DFT results

We ran CHGNet 0.3.0 (machine-learned potential) on NiGaSn2O6 in R3 and found that its arithmetic mean of the Voigt and Reuss shear moduli is 37.24 GPa, its isotropic Young's modulus in the Voigt–Reuss–Hill (VRH) scheme is 100.6 GPa, its C11 is 176.4 GPa, its C12 is 110.4 GPa, its C13 is 78.16 GPa and its C33 is 141.9 GPa.

When AlSF in P-1 is calculated with optPBE-vdW, the arithmetic mean of the Voigt and Reuss shear moduli is 15.39 GPa, the isotropic Young's modulus in the Voigt–Reuss–Hill (VRH) scheme is 38.86 GPa and the Voigt-Reuss-Hill Poisson ratio ν_VRH is 0.263.

We ran SevenNet-0 (machine-learned potential) on Co2Fe5Pd in Imm2 and found that its arithmetic mean of the Voigt and Reuss shear moduli is 62.09 GPa, its isotropic Young's modulus in the Voigt–Reuss–Hill (VRH) scheme is 158.7 GPa, its Voigt-Reuss-Hill Poisson ratio ν_VRH is 0.278, its longitudinal sound speed in the polycrystalline material is 4.771 km/s, its polycrystalline shear wave velocity is 2.647 km/s and its Debye temperature ΘD from the average sound velocity is 385.6 K.

When LaSr3Pd in I4mm is calculated with DFT (r2SCAN), the arithmetic mean of the Voigt and Reuss shear moduli is 10.34 GPa, the isotropic Young's modulus in the Voigt–Reuss–Hill (VRH) scheme is 25.85 GPa, the C11 is 33.83 GPa, the C12 is 13.46 GPa, the C13 is 9.94 GPa and the C33 is 23.95 GPa.

We ran EAM (force field) on Fe2Pd5 in Immm and found that its arithmetic mean of the Voigt and Reuss shear moduli is 55.37 GPa, its isotropic Young's modulus in the Voigt–Reuss–Hill (VRH) scheme is 151.7 GPa, its Voigt-Reuss-Hill Poisson ratio ν_VRH is 0.370, its longitudinal sound speed in the polycrystalline material is 4.940 km/s, its polycrystalline shear wave velocity is 2.245 km/s and its Debye temperature ΘD from the average sound velocity is 313.4 K.

We ran SevenNet-l3i5 (machine-learned potential) on PaAsTe in P4/nmm and found that its arithmetic mean of the Voigt and Reuss shear moduli is 28.78 GPa, its isotropic Young's modulus in the Voigt–Reuss–Hill (VRH) scheme is 75.95 GPa, its C11 is 97.60 GPa, its C12 is 56.83 GPa, its C13 is 51.59 GPa and its C33 is 116.1 GPa.

We ran PET-OMat-S (machine-learned potential) on ScPt5As in P4/mmm and found that its arithmetic mean of the Voigt and Reuss shear moduli is 67.11 GPa, its isotropic Young's modulus in the Voigt–Reuss–Hill (VRH) scheme is 179.5 GPa, its C11 is 260.4 GPa, its C12 is 150.7 GPa, its C13 is 144.7 GPa and its C33 is 255.4 GPa.

When CoPtNi5 in R3m is calculated with MACE-MPA-0 (machine-learned potential), the arithmetic mean of the Voigt and Reuss shear moduli is 93.50 GPa, the isotropic Young's modulus in the Voigt–Reuss–Hill (VRH) scheme is 244.6 GPa, the C11 is 376.3 GPa, the C12 is 156.8 GPa, the C13 is 123.9 GPa and the C33 is 353.4 GPa.

We ran PET-OMat-S (machine-learned potential) on TiFe2Si in Fm-3m and found that its arithmetic mean of the Voigt and Reuss shear moduli is 146.6 GPa, its isotropic Young's modulus in the Voigt–Reuss–Hill (VRH) scheme is 362.9 GPa, its C11 is 441.2 GPa, its C12 is 125.1 GPa, its C44 is 139.4 GPa and its Voigt-Reuss-Hill Poisson ratio ν_VRH is 0.238.

We ran MACE-MPA-0 (machine-learned potential) on UPd2Ge2 in I4/mmm and found that its arithmetic mean of the Voigt and Reuss shear moduli is 40.03 GPa, its isotropic Young's modulus in the Voigt–Reuss–Hill (VRH) scheme is 108.1 GPa, its Voigt-Reuss-Hill Poisson ratio ν_VRH is 0.351, its longitudinal sound speed in the polycrystalline material is 4.024 km/s, its polycrystalline shear wave velocity is 1.929 km/s and its Debye temperature ΘD from the average sound velocity is 244.6 K.

We ran PET-OMat-S (machine-learned potential) on CrNi2Al3 in P4/mmm (remark: not the ground state) and found that its arithmetic mean of the Voigt and Reuss shear moduli is 72.44 GPa, its isotropic Young's modulus in the Voigt–Reuss–Hill (VRH) scheme is 186.3 GPa, its C11 is 207.1 GPa, its C12 is 101.2 GPa, its C13 is 127.7 GPa and its C33 is 179.5 GPa.

When SnSTe in F-43m is calculated with PET-OMAD-S (machine-learned potential), the arithmetic mean of the Voigt and Reuss shear moduli is 12.88 GPa, the isotropic Young's modulus in the Voigt–Reuss–Hill (VRH) scheme is 34.69 GPa, the C11 is 52.27 GPa, the C12 is 30.45 GPa, the C44 is 14.39 GPa and the Voigt-Reuss-Hill Poisson ratio ν_VRH is 0.347.

We ran DFT-PBEsol on Os2Al3Ga in C2 and found that its arithmetic mean of the Voigt and Reuss shear moduli is 116.8 GPa, its isotropic Young's modulus in the Voigt–Reuss–Hill (VRH) scheme is 294.1 GPa, its Voigt-Reuss-Hill Poisson ratio ν_VRH is 0.259, its longitudinal sound speed in the polycrystalline material is 5.828 km/s and its polycrystalline shear wave velocity is 3.323 km/s.

When ordered InSe0.25S0.75 in Cm is calculated with PET-MAD-S 1.6+D3(BJ) (machine-learned potential), the arithmetic mean of the Voigt and Reuss shear moduli is 15.70 GPa, the isotropic Young's modulus in the Voigt–Reuss–Hill (VRH) scheme is 40.37 GPa and the Voigt-Reuss-Hill Poisson ratio ν_VRH is 0.286.

When BaAl in P-1 is calculated with SevenNet-0 (machine-learned potential), the arithmetic mean of the Voigt and Reuss shear moduli is 8.03 GPa, the isotropic Young's modulus in the Voigt–Reuss–Hill (VRH) scheme is 21.59 GPa, the Voigt-Reuss-Hill Poisson ratio ν_VRH is 0.344, the longitudinal sound speed in the polycrystalline material is 3.001 km/s, the polycrystalline shear wave velocity is 1.465 km/s and the Debye temperature ΘD from the average sound velocity is 147.8 K.

When BaMg6Li2Au2 in Amm2 is calculated with PET-OMAD-S (machine-learned potential), the arithmetic mean of the Voigt and Reuss shear moduli is 16.20 GPa, the isotropic Young's modulus in the Voigt–Reuss–Hill (VRH) scheme is 42.03 GPa, the Voigt-Reuss-Hill Poisson ratio ν_VRH is 0.297, the longitudinal sound speed in the polycrystalline material is 3.502 km/s, the polycrystalline shear wave velocity is 1.882 km/s and the Debye temperature ΘD from the average sound velocity is 220.6 K.

We ran PET-OMat-S (machine-learned potential) on Hf2Cr in C2/m and found that its arithmetic mean of the Voigt and Reuss shear moduli is 44.52 GPa, its isotropic Young's modulus in the Voigt–Reuss–Hill (VRH) scheme is 119.6 GPa, its Voigt-Reuss-Hill Poisson ratio ν_VRH is 0.344, its longitudinal sound speed in the polycrystalline material is 3.903 km/s, its polycrystalline shear wave velocity is 1.904 km/s and its Debye temperature ΘD from the average sound velocity is 241.1 K.

We ran PET-OMat-S (machine-learned potential) on PdNiSn6 in P-1 and found that its arithmetic mean of the Voigt and Reuss shear moduli is 9.63 GPa, its isotropic Young's modulus in the Voigt–Reuss–Hill (VRH) scheme is 27.47 GPa, its Voigt-Reuss-Hill Poisson ratio ν_VRH is 0.426, its longitudinal sound speed in the polycrystalline material is 3.180 km/s, its polycrystalline shear wave velocity is 1.138 km/s and its Debye temperature ΘD from the average sound velocity is 132.6 K.

When CdFe2O4 in Imma is calculated with PET-OMat-S (machine-learned potential), the arithmetic mean of the Voigt and Reuss shear moduli is 57.11 GPa, the isotropic Young's modulus in the Voigt–Reuss–Hill (VRH) scheme is 152.0 GPa, the Voigt-Reuss-Hill Poisson ratio ν_VRH is 0.331, the longitudinal sound speed in the polycrystalline material is 6.370 km/s, the polycrystalline shear wave velocity is 3.205 km/s and the Debye temperature ΘD from the average sound velocity is 463.6 K.

We ran DFT (r2SCAN) on Al4NPAs2 in P-4m2 and found that its arithmetic mean of the Voigt and Reuss shear moduli is 55.51 GPa, its isotropic Young's modulus in the Voigt–Reuss–Hill (VRH) scheme is 140.0 GPa, its C11 is 187.2 GPa, its C12 is 47.39 GPa and its C13 is 71.63 GPa.

When CoIrAg14 in Cmmm is calculated with PET-OMat-S (machine-learned potential), the arithmetic mean of the Voigt and Reuss shear moduli is 28.07 GPa, the isotropic Young's modulus in the Voigt–Reuss–Hill (VRH) scheme is 76.88 GPa, the Voigt-Reuss-Hill Poisson ratio ν_VRH is 0.369, the longitudinal sound speed in the polycrystalline material is 3.569 km/s, the polycrystalline shear wave velocity is 1.625 km/s and the Debye temperature ΘD from the average sound velocity is 211.3 K.

When Ba2TlSbO6 in P4/mmm is calculated with MACE-MPA-0 (machine-learned potential), the arithmetic mean of the Voigt and Reuss shear moduli is 54.94 GPa, the isotropic Young's modulus in the Voigt–Reuss–Hill (VRH) scheme is 139.0 GPa, the C11 is 197.6 GPa, the C12 is 68.15 GPa, the C13 is 50.72 GPa and the C33 is 159.5 GPa.

We ran PET-OMAD-S+D3(BJ) (machine-learned potential) on In3PAsSb in P3m1 and found that its arithmetic mean of the Voigt and Reuss shear moduli is 21.69 GPa, its isotropic Young's modulus in the Voigt–Reuss–Hill (VRH) scheme is 57.59 GPa, its C11 is 88.84 GPa, its C12 is 39.76 GPa, its C13 is 35.82 GPa and its C33 is 100.4 GPa.

When Be2Sn2P3Bi in C2 is calculated with vdW-DF2, the arithmetic mean of the Voigt and Reuss shear moduli is 37.09 GPa, the isotropic Young's modulus in the Voigt–Reuss–Hill (VRH) scheme is 90.29 GPa, the Voigt-Reuss-Hill Poisson ratio ν_VRH is 0.217, the longitudinal sound speed in the polycrystalline material is 4.626 km/s, the polycrystalline shear wave velocity is 2.781 km/s and the Debye temperature ΘD from the average sound velocity is 316.9 K.

When Cd4ScAlO7 in P6_3/mmc is calculated with SevenNet-0 (machine-learned potential), the arithmetic mean of the Voigt and Reuss shear moduli is 25.10 GPa, the isotropic Young's modulus in the Voigt–Reuss–Hill (VRH) scheme is 70.30 GPa, the C11 is 145.6 GPa, the C12 is 94.18 GPa, the C13 is 96.12 GPa and the C33 is 207.6 GPa.

When ZnHfO3 in R3c is calculated with vdW-DF, the arithmetic mean of the Voigt and Reuss shear moduli is 78.55 GPa, the isotropic Young's modulus in the Voigt–Reuss–Hill (VRH) scheme is 203.5 GPa, the C11 is 287.4 GPa, the C12 is 126.6 GPa and the C13 is 108.2 GPa.

We ran r²SCAN+D3(BJ) on C5H8BrIN2OSe in P-1 and found that its arithmetic mean of the Voigt and Reuss shear moduli is 5.57 GPa, its isotropic Young's modulus in the Voigt–Reuss–Hill (VRH) scheme is 14.54 GPa and its Voigt-Reuss-Hill Poisson ratio ν_VRH is 0.305.

In the lab, Cd0.2Hg0.8Te (alloy, F-43m) shows a Young's modulus of 48.1 GPa (single crystal, (111) face, Bridgman-grown). We ran DFT-PBEsol on ordered Cd0.2Hg0.8Te in I-4 and found that its arithmetic mean of the Voigt and Reuss shear moduli is 14.16 GPa, its isotropic Young's modulus in the Voigt–Reuss–Hill (VRH) scheme is 38.19 GPa, its C11 is 57.22 GPa, its C12 is 32.00 GPa, its C13 is 36.50 GPa and its C33 is 52.68 GPa.

When MnFeCoNi (Fm-3m) is measured, the shear modulus is 77 GPa (polycrystal) and the Poisson's ratio is 0.22 (polycrystal). When MnFeCoNi in Pmmm is calculated with PET-OMat-S (machine-learned potential), the arithmetic mean of the Voigt and Reuss shear moduli is 80.53 GPa, the isotropic Young's modulus in the Voigt–Reuss–Hill (VRH) scheme is 195.5 GPa, the highest zone-center phonon frequency of the computed cell is 286.2 cm^-1, the Voigt-Reuss-Hill Poisson ratio ν_VRH is 0.214, the longitudinal sound speed in the polycrystalline material is 5.021 km/s and the polycrystalline shear wave velocity is 3.030 km/s.

When Po in R-3m is calculated with PET-MAD-S 1.6 (machine-learned potential), the arithmetic mean of the Voigt and Reuss shear moduli is 7.44 GPa, the isotropic Young's modulus in the Voigt–Reuss–Hill (VRH) scheme is 21.12 GPa, the C11 is 58.69 GPa, the C12 is 36.06 GPa, the C13 is 43.60 GPa and the C33 is 43.01 GPa.

We ran rVV10 on C2H8AtN in C2/m and found that its arithmetic mean of the Voigt and Reuss shear moduli is 4.30 GPa, its isotropic Young's modulus in the Voigt–Reuss–Hill (VRH) scheme is 11.50 GPa and its Voigt-Reuss-Hill Poisson ratio ν_VRH is 0.337.

We ran DFT (r2SCAN) on Rb2ScSbS4 in P2/m and found that its arithmetic mean of the Voigt and Reuss shear moduli is 29.13 GPa, its isotropic Young's modulus in the Voigt–Reuss–Hill (VRH) scheme is 72.66 GPa, its Voigt-Reuss-Hill Poisson ratio ν_VRH is 0.247, its longitudinal sound speed in the polycrystalline material is 4.827 km/s and its polycrystalline shear wave velocity is 2.797 km/s.